formula	symmetry	method	result	measured
Ti6Al2C	Fm-3m	r2SCAN meta-GGA	magnetisation 0.20 T; spin polarisation at Fermi level -66 %	-
K₂InMoF₆	No. 59	r2SCAN+U+rVV10	magnetisation 0.18 T	-
Ce₄As₃	No. 220	r2SCAN+rVV10	magnetisation 0.42 T; spin polarisation at Fermi level 8 %	-
V₃Te₄	No. 12	r2SCAN meta-GGA	magnetisation 0.48 T; spin polarisation at Fermi level 98 %	-
Cu₂MnIn	No. 225	r2SCAN meta-GGA	magnetisation 0.80 T; spin polarisation at Fermi level -23 %	saturation magnetisation 0.77 T (low temperature, T to 0 K)
C₈H₂₀Br₂CoO₆	No. 2	r2SCAN+rVV10	magnetisation 0.10 T	-
Sr2MgPtO6	R-3	r2SCAN meta-GGA	magnetisation 0.19 T; spin polarisation at Fermi level -94 %	-
fergusonite-type europium orthoniobate	-	r2SCAN meta-GGA	magnetisation 0.91 T	-